First-principles data

a-InGaZnO4:O_i (at a site where it rests at charge 0 as a peroxide ion, with O bonded to Ga at 1.95 Å, Ga at 2.16 Å, and O bonded to Zn at 1.99 Å, Ga at 2.03 Å) was studied in HSE06 (relaxed in HSE06) (remark: a learned potential made the glass; not checked against measurements, and a related check on crystals missed; one site in one model; includes a lasting rearrangement of the glass), where its (0/−) charge transition level below the CBM equals -0.16 eV, its (−/2−) charge transition level below the CBM equals 1.28 eV, its (0/2−) charge transition level above the VBM equals 2.17 eV, its acceptor ionization energy (0/−) equals 2.89 eV and its (−/2−) charge transition level above the VBM equals 1.45 eV.